Calculated properties

Within LDA, a neutral Ge vacancy in YRhAl4Ge2 (R-3m) (32-atom cell) is found to have a density of states within about 0.4 eV of the Fermi level of 0.310 states/eV per atom. Within optPBE-vdW, a platinum-on-tantalum substitution (Pt_Ta) (site 1 of 2) in 6R-TaSe2 (1 of 8 replaced) is found to have a density of states within about 0.4 eV of the Fermi level of 0.531 states/eV per atom. yttrium scandium oxide (YScO3) (#148) was studied in PBEsol, where its formation energy equals -3.59 eV/atom. Nb6CP2 (#12) was studied in r2SCAN, where its shortest distance between two atoms equals 2.200 Å. Within PBEsol, a (10-10)-oriented surface of YPtSn intermetallic (#189) (12.9 Å thick) is found to have a density of states within about 0.2 eV of the Fermi level of 0.543 states/eV per atom. Within PBEsol, zirconium niobium nitride (Zr3Nb2N5) (#12) is found to have a formation energy of -1.64 eV/atom. Within r2SCAN, a scandium-on-calcium substitution (Sc_Ca) (11-fold site) in Ca3SiO (#74) (16.7% Sc-doped) is found to have a lattice constant a of 6.570 Å, a lattice constant b of 9.018 Å, a lattice constant c of 6.711 Å, a mean distance from the doped site to its 2 nearest neighbours of 2.150 Å and a change in volume per atom of -4.138 %. Within PBEsol, a neutral barium vacancy defect (Vac_Ba) (13-fold site) in Ba2SrMg intermetallic (#99) (vs. pure elements, 32 atoms/cell) is found to have a formation energy of 1.33 eV. Within HSE06, a neutral phosphorus vacancy defect (Vac_P) (next to 4 Al) in gallium aluminum phosphide (GaAl2P3) (#186) (simulation box of 36 atoms) is found to have a calculated widest gap near the Fermi level of 1.289 eV, a calculated gap between filled and empty levels of 0.000 eV, a net spin moment of the cell of 1 μB and a largest spin moment on one atom of 0.072 μB. A (111)-oriented surface of Ba6Sr2Pd intermetallic (#225) (21.6 Å thick) was studied in r2SCAN+SOC, where its surface energy equals 0.28 J/m2. Within WC, the (100) surface of Cs4TeHI (I4mm) (8.5 Å film) is found to have a calculated band gap of 0.99 eV. Within r2SCAN+D3(BJ), neutral sulfur on the selenium site (S_Se) (site 1 of 5) in W3Ta2S5Se5 (#8) (simulation box of 30 atoms) is found to have a density of states within about 0.4 eV of the Fermi level of 0.222 states/eV per atom.